Computed values

Formula  Symmetry  Case  Theory  Remark  Result  experimental value
cubic ordered InSb₀.₇₅P₀.₂₅  P4̄3m, no. 215  +1.5% [110] uniaxial strain, lateral dimensions fixed  MACE-MPA-0+D3(BJ) (machine-learned potential)  -  lowest optical phonon at the zone centre (negative if imaginary) 40.79 cm⁻¹  -
gamma-BrCu  F4̄3m, no. 216  -  GFN1-xTB (tight binding)  -  shear modulus (Hill average) 11.70 GPa; Young's modulus (Hill average) 32.62 GPa; elastic constant C11 60.09 GPa; elastic constant C12 46.53 GPa; elastic constant C44 16.87 GPa  C11 43.5 GPa, C12 34.9 GPa, C44 14.7 GPa
CsPbSnBr5  Fmmm  -  GGA-PBE  -  volume 37.2 Å³ per atom  -
trigonal AsCs₃I₉Sb  P3m1, no. 156  -  GGA-PBE  -  electron effective mass 0.30 electron masses  -
Ti2N2O  Cmc21  -4.5% uniaxial strain along [100]  vdW-DF  -  volume 16.8 Å³ per atom  -
rhombohedral B₂NP  R3m, no. 160  biaxial ε∥ = -2%, (0001) plane  GFN1-xTB (tight binding)  -  lowest optical phonon at the zone centre (negative if imaginary) 280.5 cm⁻¹  -
monoclinic AlIn₃N₇Sc₃  Cm, no. 8  -  PET-MAD-S 1.6 (machine-learned potential)  -  volume 11.4 Å³ per atom  -
hexagonal Nb₄OP₂  P6̄m2, no. 187  8 GPa  PET-MAD-S 1.6 (machine-learned potential)  -  volume 15.1 Å³ per atom  -
S₂V  -  2D form  GGA-PBEsol  -  magnetic moment 0.08 μB per atom  -
WCrO6  P4/mmm  on the lattice of WMoO6  GGA-PBE  doubtful  density of states within about 0.2 eV of the Fermi level 0.503 states/eV per atom; largest spin moment on one atom 0.000 μB  -
hexagonal MoN₂Ti  P6̄m2, no. 187  with the lattice vectors of HfMoN₂  GGA-PBEsol  -  lowest optical phonon at the zone centre (negative if imaginary) 106.6 cm⁻¹  -
orthorhombic N₆Sc₅Y  Pmmm, no. 47  biaxial ε∥ = -2%, (001) plane  MACE-MPA-0 (machine-learned potential)  -  volume 11.7 Å³ per atom  -
rock-salt HfN  Fm3̄m, no. 225  -  rev-vdW-DF2  without LO-TO splitting  highest zone-center phonon 501 cm⁻¹  -
trigonal ordered Mg₀.₅Zn₀.₅O  P3m1, no. 156  biaxial ε∥ = +3%, (0001) plane  PET-MAD-S 1.6 (machine-learned potential)  -  energy relative to the unstrained cell 17.47 meV/atom; mean in-plane stress, positive in tension 7.537 GPa  -
TiPtSSe3  P3m1  on the lattice of SnPtSSe3  r2SCAN+rVV10  doubtful: the gap is so narrow that the bands may be crossed or inverted  computed smallest direct gap 0.063 eV  -
Sr5Cr2SbO10  I4/mmm  -  PBE+U  -  formation energy -2.66 eV per atom  -